When the reaction Ru(dmbd)(CO)3 → Ru(dmbd)(CO)2* + CO* (dissociative adsorption; dmbd = 2,3-dimethylbutadiene) on Pt(111) surface, no adsorbates or surface termination groups (1.07 nm² simulation cell) is calculated with RPBE//r2SCAN+rVV10 (remark: not checked against measurements; its electronic state is in doubt), the adsorption energy of the reactant before it reacts (negative values mean binding) is -0.06 eV, the product energy referenced to the separated reactants is -0.59 eV and the reaction energy relative to the separated reactants, product at the best site found is -1.27 eV.
When AlH(CH3)2 adsorbed on Al/Co-terminated CoAl(110) is calculated with rev-vdW-DF2 (remark: this method missed its lab check; some starts fell apart, so it may be short-lived), the binding energy to the surface (negative if bound) is -2.56 eV and the reaction energy of formation from solid aluminum, gaseous CH$_{4}$ and gaseous H$_{2}$ is -0.77 eV.
When an isolated pair of neutral Ca and Ni atoms (lowest electronic state found, relative to the separate atoms) is calculated with scalar-relativistic MP2 (remark: not checked against measurements; far from CCSD(T), as second order isn't enough), the interaction energy at a separation of 2 Å is -3.160 eV.
We ran LAK on r2SCAN geometries on an O atom (bonded to 3 In and 1 Zn; 2.65 Å from the defect) at an O vacancy holding one H (charge +1; as H on metal; the missing O was bonded to 2 In and 2 Zn; nearest metals In at 2.2 Å, Zn at 2.3 Å, Zn at 3.2 Å, In at 3.3 Å and Ga at 3.5 Å) in low-density a-InGaZnO$_{4}$ model with ρ = 5.24 g·cm⁻³ (remark: such values missed their lab check; a learned potential made the glass; includes a lasting rearrangement of the glass; the sign means little, as η is near 1) and found that its ¹⁷O quadrupolar coupling constant C_Q is 1.57 MHz.
We ran rev-vdW-DF2 on Au_4 on unpassivated Si(100) p(2×2) (buckled-dimer reconstruction) (lowest-energy geometry found, no chemical reaction with the support) (remark: the same calculation in r2SCAN+rVV10 missed its lab check; rests on an intact structure that is metastable against reacting with the surface) and found that its excess energy per atom relative to the bulk metal is 0.01 eV, its energy released per atom on forming the adsorbed cluster from free gas-phase atoms (positive if exothermic) is 3.36 eV and its energy to split into supported clusters of 2 and 2 atoms is -0.10 eV.
We ran r2SCAN molecular dynamics on the recoil ejection of TiF from the surface of initially adsorbate-free TiN(100) slab with F added at an areal density of 5.6 nm⁻² (8.993 eV of recoil energy imparted along the outward normal to the entire TiF moiety, attached via 5 Ti–N bonds with its Ti lying 1.79 Å beneath the topmost atom, 0.71 nm² simulation cell, 0 K, single run) and found that its restoring force on TiF at 120.88 fs is 0.34 eV/Å.
We ran LDA on r2SCAN geometries on the (111) coherent twin boundary in AlAs (space group F-43m) (rotation twin, +3% strain along the plane normal (tension positive), mechanical work at that constant stress taken into account) and found that its electron potential energy discontinuity at the fault, positive if higher on the cation-face side is 0.016 eV.
We ran RPBE//r2SCAN+rVV10 on the reaction Hf* + TMEDA(g) → Hf(TMEDA)* (TMEDA = tetramethylethylenediamine) at a top Hf atom (originally bonded to 6 F) on amorphous HfF4 (1.39 nm² cell) (remark: not checked against measurements; one site of one small amorphous model) and found that its reaction energy of the ligand's uptake is -0.07 eV.
When single Pt adatom on a freestanding 1T-PtSe$_{2}$ monolayer is calculated with r2SCAN+rVV10 (remark: such values missed their lab check), the transition level ε(0/+) measured from the VBM is 0.25 eV, the transition level ε(0/+) measured down from the CBM is 1.32 eV, the vacuum-aligned ε(+1/0) is -5.70 eV, the transition level ε(-/0) measured from the VBM is 1.51 eV, the transition level ε(-/0) measured down from the CBM is 0.06 eV and the vacuum-aligned ε(0/-1) is -4.44 eV.
When gaseous SeOCl2 (name: dichlorooxoselenium) is calculated with binary-encounter-Bethe (BEB) theory on Hartree-Fock orbitals with an ωB97M-V threshold (remark: not checked against measurements), the total ionization cross section at an incident electron energy of 100 eV is 10.1 Å², the total ionization cross section at an incident electron energy of 200 eV is 8.04 Å², the total ionization cross section at an incident electron energy of 500 eV is 4.73 Å² and the total ionization cross section at an incident electron energy of 1000 eV is 2.86 Å².
When the gas-phase dissociation Sc(MeCp)3 → Sc(MeCp)2 + MeCp is calculated with ωB97M-V//ωB97X-D3(BJ) (remark: not checked against measurements), the D_0 is 3.00 eV.
We ran HSE06+rVV10 on r2SCAN+rVV10 geometries on one Al atom on free-standing graphene with a divacancy (remark: not checked against measurements; leaving the opening costs more) and found that its cross-layer diffusion barrier from the global-minimum site is 3.81 eV.